{"compound": "gas-phase reaction BCl2(NEtMe) → BCl(NEtMe) + Cl", "method": "CCSD(T)//PBE0-D3(BJ)", "remark": "not checked against measurements", "bond strength as the dissociation enthalpy at T = 298 K [kJ/mol]": 496.4}
{"compound": "gas-phase reaction RuH2(PF3)4 → RuH2(PF3)3 + PF3", "method": "ωB97M(2)//PBE0-D3(BJ)", "remark": "this method missed its lab check", "bond strength as the dissociation enthalpy at T = 298 K [kJ/mol]": 198.9}